r2SCAN meta-GGA gives an O vacancy with added S near the interface of amorphous HfO2 on amorphous In2O3 (6.5 Å into the amorphous In2O3 from interface 1) (remark: one site in one model; shallow levels aren't counted) a lowest-formation-energy charge state across the whole amorphous In2O3 band gap of 0.00 e.